First-principles data

[PBE] alpha-Ti (space group P63/mmc), +0.5% uniaxial strain along [1-100]: lowest ω_opt(Γ) (< 0 if imaginary) = 132.7 cm⁻¹
[PET-MAD-S 1.6 (machine-learned potential)] PbCuPt2 (space group Fm-3m): lowest ω_opt(Γ) (< 0 if imaginary) = 58.06 cm⁻¹
[MACE-MPA-0 (machine-learned potential)] SnHf2GeO8 (space group Immm), under 5 GPa pressure: lowest ω_opt(Γ) (< 0 if imaginary) = 54.70 cm⁻¹
[GFN1-xTB (tight binding)] GeSi2 (space group I-4m2), ε = +2% along [001], all other strain components zero: lowest ω_opt(Γ) (< 0 if imaginary) = 84.18 cm⁻¹